DD-PBE0 on HSE06 geometries gives a Sr-for-Ga substitution (SrGa) in monoclinic gallia (charge +2, spin 3/2, on the Ga site with 6 O at a mean 2.00 Å, about Cs symmetry, nucleus: Sr with 7 O at 2.33 to 2.76 Å, part of the defect, 2.38 Å from the atom with the most spin) (remark: a lower, rearranged state exists; a state with opposed spins is lower; the ground state is unsure; the isotropic part lacks core polarization) an isotropic ⁸⁷Sr hyperfine coupling a of -3.47 MHz and an axial ⁸⁷Sr hyperfine coupling b (A∥ = a + 2b) of -1.49 MHz.
PBEsol on HSE06 geometries gives the Ta-Sr pair (TaHf–SrHf) in monoclinic hafnium dioxide (charge 0, spin 1/2, about C1 symmetry, nucleus: Sr with 7 O at 2.32 to 2.47 Å, part of the defect, 2.37 Å from the atom with the most spin) (remark: the isotropic part lacks core polarization) an isotropic ⁸⁷Sr hyperfine coupling a of -13.3 MHz and an axial ⁸⁷Sr hyperfine coupling b (A∥ = a + 2b) of -5.84 MHz.